Simulation summary

CsCl-type TlI, (111) surface by r²SCAN → surface formation energy 0.15 J/m²
monoclinic Sc2WC2 (C2/c), (11-1) surface by r²SCAN → surface formation energy 2.16 J/m²
Ge3Te4 (R-3m), (0001) surface by r2SCAN+rVV10 → surface formation energy 0.19 J/m²
rhombohedral Sr3Ga2O6 (R-3), (10-11) surface by r²SCAN (remark: perhaps lowered by a distortion) → surface formation energy 1.00 J/m²
tetragonal Ag2CdSiTe4 (I-4), (211) surface by r2SCAN+rVV10 → surface formation energy 0.47 J/m²
monoclinic SrPt2As2 (P21/c), (001) surface by r2SCAN+rVV10 → surface formation energy 0.88 J/m²
tetragonal Tb2Mg (I4/mmm), (001) surface by r²SCAN → surface formation energy 0.92 J/m²
trigonal BaSi2, (11-22) surface by r²SCAN → surface formation energy 0.53 J/m²
Sr3Nb2O8 (R-3m), (01-15) surface by r²SCAN → surface formation energy 0.72 J/m²
monoclinic Zr2Ni2P3 (C2/m), (100) surface, non-spin-polarized by r²SCAN → surface formation energy 1.16 J/m²
tetragonal Ca5GeSi2 (I4/mcm), (001) surface by r²SCAN → surface formation energy 0.91 J/m²
orthorhombic MnPd3Ge2 (Pnma), (012) surface by r²SCAN → surface formation energy 1.23 J/m²
hexagonal HoRh6Ge4 (P-6m2), (10-11) surface by r²SCAN → surface formation energy 1.80 J/m²
Zn2TiO4 (P4322), (103) surface by r2SCAN+rVV10 → surface formation energy 1.47 J/m²
orthorhombic HgCd2Te3 (Cmc21), (100) surface by r²SCAN → surface formation energy 0.17 J/m²
LTT Nd2NiO4, (113) surface by r²SCAN → surface formation energy 1.24 J/m²
tetragonal In8Sn (I4/mmm), (301) surface by r²SCAN → surface formation energy 0.35 J/m²
tetragonal LiSn4Se5 (I4/m), (100) surface by r2SCAN+rVV10 → surface formation energy 0.38 J/m²
tetragonal Ca6ZnMnO8 (P4/mmm), (001) surface by r2SCAN+U (remark: perhaps lowered by a distortion) → surface formation energy 0.74 J/m²
trigonal MgMn2Sb2 (P-3m1), (10-10) surface by r²SCAN → surface formation energy 0.67 J/m²
monoclinic Sr4LaO(BO3)3 (Cm), (001) surface by r²SCAN → surface formation energy 0.91 J/m²
cubic CoBe2 (Fd-3m), (331) surface by r²SCAN → surface formation energy 2.78 J/m²
monoclinic Ba5Nb2O9(O2) (C2/c), (001) surface by r2SCAN+rVV10 (remark: may be polar) → surface formation energy 1.29 J/m²
monoclinic Co2GeAs (P21/c), (011) surface, non-spin-polarized by PBEsol → surface formation energy 1.82 J/m²
monoclinic Na3BiO4 (P2/c), (10-1) surface by r²SCAN → surface formation energy 0.61 J/m²
antiperovskite Co3InN, (100) surface by r²SCAN → surface formation energy 1.35 J/m²
rhombohedral Al2(CN2)3 (R-3c), (10-11) surface by r2SCAN+rVV10 → surface formation energy 0.85 J/m²
ZnNiP4O12 (C2/c), (001) surface by r2SCAN+U → surface formation energy 0.91 J/m²
monoclinic Ni3Cu13 (C2/m), (001) surface, non-spin-polarized by r²SCAN → surface formation energy 1.67 J/m²
orthorhombic Na5YO4 (Pbca), (110) surface by r²SCAN → surface formation energy 0.70 J/m²
LiSiB (P63mc), (10-13) surface by r2SCAN+rVV10 (remark: may be polar) → surface formation energy 1.72 J/m²
wurtzite-stannite Ag2HgSnS4, (230) surface by r2SCAN+rVV10 → surface formation energy 0.39 J/m²